DFT results

Calculations on the neutral N self-interstitial in ordered Hf0.6Zr0.4N in C2/m (simulation box of 30 atoms) with revPBE yield a mean density of states in a window of roughly ±0.4 eV centred on E_F of 0.264 states/eV per atom.